Simulation summary

hydroxyl-covered monoclinic ZrO2(-111) with a bridging OH density of 4.5 × 10¹⁴ cm⁻², Cl atom (in Cl2HHfO; bonded to Hf, and to Zr of the surface) of the adsorbed product of the step O-HfCl3* + H2O → O-HfCl2(OH)* + HCl (earlier: HfCl4 binds at O-H and loses Cl as HCl), surface concentration Γ = 0.75 nm⁻² / r2SCAN ΔSCF on r2SCAN+rVV10 geometries (remark: its lab check passed, but had no case like this; the product may have lower forms) / Cl 2p3/2 binding energy (referenced to the vacuum level of the adsorbate-free surface, calibrated to one measured line) 203.54 eV
bare TiN (100) substrate, Cl atom (bonded to Ti of the surface) of reacted SiH2Cl2 (split into ClH2Si (on Ti) and Cl (on Ti)), surface concentration Γ = 0.86 nm⁻² / r2SCAN ΔSCF on r2SCAN+rVV10 geometries (remark: its lab check passed, but had no case like this; other products may be lower) / Cl 2p3/2 core-level binding energy (CLBE, Fermi-level reference, aligned to one measured peak) 198.01 eV